First-principles data

Crystal	Symmetry	Case	Theory	Remark	Result
CoPt7	I4/mmm	-	MACE-MPA-0 (machine-learned potential)	-	mean atomic volume 15.2 Å^3/atom
tetragonal RhNi2Ag3	P4/mmm, no. 123	-	DFT (r2SCAN)	-	ΔH_f 0.34 eV per atom
rhombohedral Sc3As2	R-3m, no. 166	-	DFT (r2SCAN)	without LO-TO splitting	ω_max(Γ) 342 1/cm
1T-VSe2	-	shear strain of +4.5% between the [1-100] and [11-20] directions	DFT (LDA)	doubtful	strain-induced change in total energy 7.350 meV atom⁻¹; shear component of the stress tensor 2.891 GPa
cubic CaCu4In	F-43m, no. 216	+1.5% [001] uniaxial strain, lateral dimensions fixed	DFT (r2SCAN)	-	electronic density of states near the Fermi level (within about 0.2 eV) 0.455 states/eV per atom; strain-induced change in total energy 1.557 meV atom⁻¹; axial stress under uniaxial loading (tensile positive) 2.087 GPa
orthorhombic YRhAuAg	Pmmm, no. 47	-	hybrid DFT (HSE06)	-	minimum optical phonon frequency ω_min at the Γ point (imaginary modes negative) 98.65 1/cm
monoclinic Ta2CrTiMn2	C2/m, no. 12	-	r2SCAN+rVV10	doubtful	electronic density of states near the Fermi level (within about 0.2 eV) 0.632 states/eV per atom; spin polarization near E_F 36.63 %; largest local spin magnetic moment μ_spin 2.325 μ_B
tetragonal ordered AlAs0.5Sb0.5	P-4m2, no. 115	-	DFT-PBEsol	-	C13 46.40 GPa; C33 91.83 GPa; C44 42.18 GPa; isotropic Poisson ratio (VRH) 0.272; empirically estimated Vickers hardness 5.008 GPa; polycrystalline longitudinal sound velocity 5.144 km/s
triclinic MnGeF6	P-1, no. 2	-	hybrid DFT (HSE06)	-	ΔH_f -2.74 eV per atom
L12 VPt3	-	+2% [111] uniaxial strain, lateral dimensions fixed	DFT-PBEsol	-	minimum optical phonon frequency ω_min at the Γ point (imaginary modes negative) 104.0 1/cm
monoclinic Ta4NbW	C2/m, no. 12	-	DFT-PBEsol	without LO-TO splitting	ω_max(Γ) 210 1/cm
orthorhombic ordered In0.6Al0.4P0.8Sb0.2	Imm2, no. 44	-	DFT (r2SCAN)	-	minimum optical phonon frequency ω_min at the Γ point (imaginary modes negative) 45.99 1/cm
rhombohedral ordered MgS0.25Se0.5Te0.25	R3m, no. 160	-	hybrid DFT (HSE06)	-	conduction-band effective mass 0.22 mₑ
orthorhombic TaNb2Cr2Mo	Cmmm, no. 65	biaxial ε_∥ = -1.2%, (010) plane	hybrid DFT (HSE06)	without LO-TO splitting	ω_max(Γ) 290 1/cm
monoclinic Cd4Hg2S3TeSe2	Cm, no. 8	biaxial ε_∥ = -1.2%, (001) plane	HISS	-	calculated VBM–CBM gap 1.02 eV
zinc-blende HgTe	-	biaxial ε_∥ = +1.2%, (001) plane	WC	-	minimum optical phonon frequency ω_min at the Γ point (imaginary modes negative) 120.4 1/cm
trigonal ordered Hg0.5Zn0.5S	P3m1, no. 156	-	DFT-PBEsol	without LO-TO splitting	ω_max(Γ) 326 1/cm
trigonal Al6N4PAs	P3m1, no. 156	-	DFT (r2SCAN)	-	mean atomic volume 13.5 Å^3/atom
Pd4Cu3	R3	-	DFT-PBEsol	-	C33 300.1 GPa; C44 49.80 GPa; isotropic Poisson ratio (VRH) 0.364; polycrystalline longitudinal sound velocity 4.887 km/s; S-wave velocity of the polycrystalline material 2.259 km/s; θ_D from elastic constants 319.8 K
monoclinic ordered In0.5Al0.25Ga0.25Se	C2, no. 5	in the unit cell of In2AlGaS4	DFT-PBEsol	-	electronic density of states near the Fermi level (within about 0.2 eV) 0.061 states/eV per atom
rhombohedral YZrAs2	R-3m, no. 166	in the unit cell of YZrP2	optB88-vdW	-	minimum optical phonon frequency ω_min at the Γ point (imaginary modes negative) 157.8 1/cm
Ni5Ag	Cmmm	-	DFT (r2SCAN)	without LO-TO splitting	ω_max(Γ) 267 1/cm
orthorhombic Si2CSn	Fmm2, no. 42	-	DFT-PBEsol	without LO-TO splitting	ω_max(Γ) 685 1/cm
monoclinic Cs2Ga2BiAsO	Cm, no. 8	-	SCAN+rVV10	-	ΔH_f -0.84 eV per atom